Simulation summary

compound  case  theory  d(Mo–O) [angstrom]  minimum Mo–Mo bond length [angstrom]  longest Mo–Mo bond [angstrom]
Mo(110), with half a layer of O in threefold hollows (2×1)  surface Mo atom (bonded to O and 10 Mo; 1.2 Å below the surface's top heavy atom; one of 8 alike)  r²SCAN+rVV10  2.02  2.60  3.18